DFT results

[HSE06] 3C-SiC, Sn in an interstitial position, at the lowest point of the migration energy curve (remark: a rival form or path lies close; not checked against measurements): lowest principal value of the elastic dipole (positive if it expands the crystal) (charge +4, Fermi level at the valence band top) = 27.4 eV, middle principal value of the elastic dipole (positive if it expands the crystal) (charge +4, Fermi level at the valence band top) = 27.7 eV, highest principal value of the elastic dipole (positive if it expands the crystal) (charge +4, Fermi level at the valence band top) = 27.7 eV
[DD-r2SCAN] bixbyite In₂O₃ (Ia3̄), Hf substituting for In, lowest-energy structure taken separately for each charge (remark: not checked against measurements): lowest principal value of the elastic dipole (positive if it expands the crystal) (charge +1, Fermi level at the valence band top) = -1.3 eV, middle principal value of the elastic dipole (positive if it expands the crystal) (charge +1, Fermi level at the valence band top) = -1.0 eV, highest principal value of the elastic dipole (positive if it expands the crystal) (charge +1, Fermi level at the valence band top) = -0.6 eV
[HSE06] low quartz (SiO₂), Cr in an interstitial position, at the lowest point of the migration energy curve (remark: the supercell may bias an open shell's anisotropy; not checked against measurements): lowest principal value of the elastic dipole (positive if it expands the crystal) (charge +2, Fermi level at the valence band top) = -2.6 eV, middle principal value of the elastic dipole (positive if it expands the crystal) (charge +2, Fermi level at the valence band top) = -0.9 eV, highest principal value of the elastic dipole (positive if it expands the crystal) (charge +2, Fermi level at the valence band top) = 4.3 eV
[r2SCAN] ordered Hf₀.₅Zr₀.₅O₂ (Pc), Mg substituting for Hf, ordered alloy, lowest-energy configuration for each charge state (remark: not checked against measurements): lowest principal value of the elastic dipole (positive if it expands the crystal) (charge -2, Fermi level at the valence band top) = -1.1 eV, middle principal value of the elastic dipole (positive if it expands the crystal) (charge -2, Fermi level at the valence band top) = 4.9 eV, highest principal value of the elastic dipole (positive if it expands the crystal) (charge -2, Fermi level at the valence band top) = 6.2 eV